- gaseous CCl2I2, name: dichlorodiiodomethane: ωB97X-D3(BJ) r(C-Cl) (center to ligand) 1.757 Å, r(C-I) (center to ligand) 2.128 Å, angle between two C–Cl bonds 110 degrees, angle Cl-C-I 109 degrees, angle between two C–I bonds 109 degrees
- gaseous CClBr3⁻, doublet, anion of: tribromochloromethane: ωB97X-D3(BJ) distance between the carbon and chlorine atoms 1.745 Å, shortest center-to-ligand C-Br distance 1.918 Å, longest centre–ligand distance r_max(C–Br) 2.633 Å, smallest ∠(Br–C–Br) 108 degrees, largest angle subtended at C by two Br atoms 111 degrees, minimum Br-C-Cl angle 107 degrees
- gaseous CClBr⁺, doublet, cation of: bromochloromethylene: ωB97X-D3(BJ) distance between the carbon and chlorine atoms 1.581 Å, distance between the carbon and bromine atoms 1.740 Å, angle Br-C-Cl 136 degrees
- gaseous CCl⁻, triplet, anion of: chloromethylidyne radical: ωB97X-D3(BJ) distance between the carbon and chlorine atoms 1.859 Å
- gaseous CClBrI2⁻, doublet, anion of: bromochlorodiiodomethane: ωB97X-D3(BJ) distance between the carbon and chlorine atoms 1.756 Å, distance between the carbon and bromine atoms 1.930 Å, shortest center-to-ligand C-I distance 2.128 Å, longest centre–ligand distance r_max(C–I) 2.736 Å, angle Br-C-Cl 110 degrees, minimum Br-C-I angle 109 degrees
- gaseous CClI⁺, doublet, cation of: chloroiodomethylene: ωB97X-D3(BJ) distance between the carbon and chlorine atoms 1.582 Å, distance between the carbon and iodine atoms 1.938 Å, angle Cl-C-I 138 degrees